Computed values

Formula	Space group	Case	Method	Remark	Energy of formation [eV]
In₄PAs₃	Pmn2₁, #31	neutral As-site vacancy (V_As) (site 2 of 3), 32-atom cell, μi = μi(pure element)	AM05	doubtful: it includes the strain energy of another functional's geometry	2.22
MgCdSn₄O₆	Cm, #8	neutral O-site vacancy (V_O) (next to 1 Mg and 3 Sn), 36-atom cell, μi = μi(pure element)	r2SCAN+D3(BJ)	-	4.67
Ti2VPd9	P4/mmm	neutral V-on-Ti antisite, 48-atom cell, from the pure elements	PBEsol	-	1.73
Pd3Ag2Al	C2/m	neutral Pd vacancy (13-fold site), 36-atom cell, from the pure elements	LDA	doubtful: it includes the strain energy of another functional's geometry	1.82